Relaxed structures from a DFT study of the reaction C-C + HBr → C-Br + H-C of one molecule with one C-C bond in hydrogenated amorphous carbon (a-C:H) with 36% H (modelled as C96H54)

They can include metastable forms, forms that only their symmetry keeps from distorting, and reference structures, such as a clean host or a free molecule. Many lattices were held, and may come from another functional. Learned potentials proposed many of the starting structures, and made any amorphous part.

A cell of the film after the reaction (1 Br, 96 C and 55 H atoms), relaxed in r2SCAN+rVV10:
152
Lattice="10.2548 -0.0977 -0.2893 -0.0942 10.4037 0.2877 -0.2813 0.2827 10.4784" pbc="T T T"
H 2.712 0.796 -0.043
C 7.71 5.348 0.016
H 6.184 6.799 0.119
C 8.036 1.699 0.417
C 5.657 1.929 0.429
C 8.245 3.017 0.409
C 5.095 4.954 0.423
H 2.464 9.145 0.493
H 4.262 5.657 0.557
C 6.485 10.113 0.571
H 4.42 9.338 0.667
H 10.214 0.389 0.828
C 3.21 1.178 0.842
H 1 4.385 0.997
C 4.653 0.967 1.13
H 8.2 9.292 1.35
C 5.124 9.924 1.263
H 7.504 7.661 1.385
C 7.89 5.097 1.496
C 0.625 3.592 1.634
C 5.026 4.014 1.625
C 8.341 0.897 1.684
C 2.611 1.996 1.707
H 5.069 7.183 1.724
C 7.495 10.025 1.696
C 5.851 2.737 1.804
C 8.298 3.672 1.753
C 9.828 0.46 1.854
C 1.247 2.427 1.859
H 9.532 8.755 1.854
H 1.314 8.495 2.025
C 9.745 3.69 2.326
C 3.882 3.922 2.326
H 3.112 4.692 2.33
C 7.186 7.36 2.387
C 4.857 1.717 2.478
C 7.54 5.891 2.52
C 7.171 2.918 2.63
C 5.638 7.624 2.553
C 5.426 9.175 2.611
H 3.091 7.527 2.694
C 9.904 9.387 2.663
H 1.731 10.015 2.725
C 3.571 2.516 2.806
H 9.876 4.671 2.789
C 0.478 1.585 2.85
C 1.138 9.107 2.913
C 7.776 1.556 3.026
C 6.839 9.621 2.983
C 10.073 2.592 3.354
H 3.509 9.869 3.43
H 1.16 1.044 3.511
C 7.645 8.41 3.472
C 5.211 0.792 3.638
C 6.782 0.462 3.661
C 4.551 9.779 3.721
C 5.257 6.887 3.812
C 2.911 7.703 3.757
H 1.373 4.13 3.889
C 7.255 5.264 3.867
C 9.085 8.796 3.853
C 8.856 2.029 4.033
C 7.02 3.698 3.997
H 9.594 7.829 3.988
C 1.809 8.421 4.049
C 3.212 2.237 4.266
C 5.928 5.83 4.288
H 7.228 8 4.39
H 9.223 1.171 4.576
C 0.934 3.386 4.56
C 4.144 7.45 4.625
C 5.752 3.624 4.824
C 8.466 5.452 4.773
C 4.383 1.436 4.899
C 8.183 3.095 4.911
H 8.941 6.422 4.886
C 2.114 2.531 5.008
C 4.7 8.92 4.992
C 9.061 4.306 5.124
C 5.256 4.855 5.114
C 9.233 9.457 5.276
C 6.88 10.193 5.291
C 5.42 2.37 5.5
C 1.383 8.599 5.471
C 6.06 9.158 5.587
C 0.259 4.207 5.713
H 0.969 7.591 5.667
C 3.739 0.415 5.813
H 0.766 5.177 5.789
C 3.795 6.624 5.852
C 4.221 5.346 5.983
C 0.22 9.388 6.067
C 3.927 9.368 6.206
C 8.101 10.162 6.17
H 9.672 1.367 6.307
C 7.767 2.436 6.343
C 6.347 1.947 6.363
C 2.034 1.995 6.43
C 2.654 0.664 6.538
C 2.561 8.706 6.487
C 8.643 1.137 6.565
H 0.395 3.699 6.67
H 1.012 1.981 6.802
H 3.853 4.713 6.792
H 1.916 6.678 6.796
C 2.85 7.241 6.87
H 6.157 1.064 6.959
H 6.316 7.49 6.976
C 6.23 8.589 6.965
H 2.56 2.708 7.077
H 8.879 7.644 7.442
C 7.545 9.32 7.418
C 8.12 3.313 7.541
C 4.831 9.104 7.532
C 0.573 9.612 7.457
C 2.057 9.782 7.534
H 8.664 0.982 7.648
H 9.195 3.387 7.734
H 1.052 5.445 7.874
H 5.059 10.105 7.915
C 8.692 8.535 8.066
H 7.226 10.074 8.147
C 3.317 7.141 8.321
H 6.237 3.775 8.376
H 4.062 6.342 8.406
C 7.322 3.839 8.48
C -0.231 9.366 8.507
C 3.936 8.504 8.668
C 1.357 5.528 8.917
C 2.766 9.532 8.893
H 6.451 1.513 9.149
H 8.374 8.177 9.055
H 5.804 6.068 9.186
C 2.132 6.765 9.182
H 3.226 10.479 9.205
Br 2.236 3.798 9.266
H 0.462 5.494 9.538
H 8.979 4.49 9.569
H 4.517 8.42 9.593
H 0.525 0.404 9.655
C 7.908 4.325 9.786
C 0.37 9.713 9.844
C 1.555 7.628 10.02
C 1.791 9.092 10.004
H 4.451 4.598 10.09
H 8.049 6.463 10.132
C 6.507 1.407 10.235
H 4.919 2.859 10.156
C 5.98 6.042 10.269
H 6.396 9.622 10.294
H 0.699 7.292 10.613
H -0.261 9.353 10.664

A cell of the film after the gas was taken out (96 C and 54 H atoms), relaxed in r2SCAN+rVV10:
150
Lattice="10.2548 -0.0977 -0.2893 -0.0942 10.4037 0.2877 -0.2813 0.2827 10.4784" pbc="T T T"
C 7.531 5.369 -0.02
C 7.956 1.762 0.395
C 5.566 1.995 0.401
C 8.168 3.079 0.384
C 4.853 5.125 0.511
H 1.808 6.627 0.514
H 2.419 8.97 0.451
C 6.411 10.178 0.56
H 4.349 9.386 0.669
H 10.15 0.468 0.808
C 3.119 1.248 0.804
H 0.871 4.433 0.899
C 4.562 1.025 1.106
H 4.514 5.976 1.1
H 7.399 7.72 1.345
H 8.141 9.356 1.335
C 5.049 9.987 1.254
C 7.752 5.152 1.457
C 0.53 3.66 1.582
C 4.868 4.035 1.594
C 8.269 0.965 1.662
C 2.517 2.054 1.68
C 8.202 3.741 1.726
H 4.995 7.316 1.704
C 7.431 10.088 1.678
C 9.761 0.538 1.836
C 1.159 2.503 1.827
C 5.743 2.795 1.777
H 9.532 8.825 1.826
H 1.369 8.755 2.031
C 9.659 3.775 2.291
C 3.768 3.949 2.358
H 2.997 4.718 2.399
C 7.102 7.427 2.357
C 4.764 1.765 2.465
C 7.435 5.955 2.485
C 5.566 7.711 2.549
C 7.078 2.986 2.602
C 5.362 9.252 2.607
H 9.796 4.763 2.739
H 3.041 7.642 2.68
C 9.858 9.465 2.651
C 0.398 1.676 2.83
C 3.468 2.544 2.809
H 1.674 10.178 2.94
C 7.697 1.628 2.998
C 1.102 9.241 2.974
C 6.778 9.69 2.967
C 9.994 2.681 3.328
C 7.588 8.475 3.447
H 3.445 9.926 3.42
H 1.077 1.15 3.502
C 6.719 0.532 3.642
C 5.138 0.854 3.63
C 2.849 7.773 3.746
C 4.486 9.843 3.714
C 7.171 5.327 3.84
C 5.179 6.957 3.797
C 9.036 8.858 3.827
H 1.313 4.193 3.888
H 9.546 7.89 3.947
C 8.779 2.107 3.999
C 6.939 3.762 3.974
C 1.742 8.462 4.07
C 3.12 2.281 4.277
C 5.842 5.888 4.26
H 7.176 8.058 4.364
H 9.152 1.247 4.537
C 0.857 3.458 4.559
C 4.07 7.513 4.621
C 8.383 5.524 4.74
C 5.671 3.68 4.799
H 8.854 6.495 4.85
C 4.303 1.496 4.9
C 8.111 3.166 4.883
C 2.034 2.597 5.034
C 4.642 8.989 4.983
C 8.982 4.382 5.098
C 5.159 4.908 5.071
C 9.205 9.51 5.255
C 6.838 10.258 5.265
C 5.352 2.429 5.487
C 1.345 8.595 5.507
C 6.016 9.225 5.556
C 0.179 4.292 5.701
H 0.964 7.579 5.726
C 3.647 0.478 5.809
H 0.685 5.262 5.785
C 3.7 6.671 5.84
C 4.116 5.387 5.934
C 0.178 9.41 6.072
C 8.07 10.218 6.141
C 3.878 9.446 6.201
H 9.627 1.431 6.264
C 6.298 2.006 6.334
C 7.716 2.497 6.309
C 8.601 1.197 6.531
C 1.97 2.07 6.478
C 2.536 8.745 6.526
C 2.576 0.714 6.565
H 0.31 3.793 6.662
H 3.752 4.748 6.74
H 0.948 2.065 6.85
H 6.128 1.124 6.934
C 6.184 8.69 6.94
C 2.879 7.304 6.965
H 6.207 7.588 6.985
H 2.512 2.773 7.138
H 1.953 6.732 7.11
H 8.78 7.602 7.177
C 7.538 9.339 7.375
C 8.069 3.377 7.502
C 4.833 9.288 7.492
C 0.524 9.584 7.48
H 8.626 1.043 7.614
C 2.007 9.8 7.559
H 9.141 3.51 7.665
H 5.07 10.308 7.807
C 8.632 8.411 7.914
H 4.581 6.701 8.114
H 7.303 10.054 8.173
C 3.667 7.256 8.308
H 6.187 3.716 8.364
C 7.265 3.855 8.459
C -0.263 9.143 8.478
C 4.03 8.688 8.642
H 8.27 7.938 8.835
C 2.72 9.518 8.9
H 6.37 1.565 9.131
H 3.656 4.593 9.144
H 5.63 5.558 9.114
H 3.038 10.484 9.31
C 2.942 6.616 9.464
H 8.887 4.606 9.557
H 4.63 8.695 9.559
C 7.824 4.379 9.76
C 0.309 9.185 9.868
C 3.366 5.253 9.975
C 1.82 8.829 9.963
H 4.832 2.938 10.132
C 5.772 5.909 10.139
H 7.801 6.524 10.087
H 5.645 6.997 10.083
C 2.049 7.353 10.138
C 6.424 1.471 10.218
H 6.324 9.69 10.282
H 0.16 10.195 10.283
H 2.337 1.159 10.392
H 2.534 4.778 10.499
H -0.245 8.503 10.529
